Calculated properties

r2SCAN meta-GGA predicts that a (21-30) slab of ScAgIn (#189) has a surface energy σ of 1.2 J/m^2.
r2SCAN meta-GGA gives a (010) slab of SnNbO4 (#8) a surface energy σ of 0.6 J/m^2.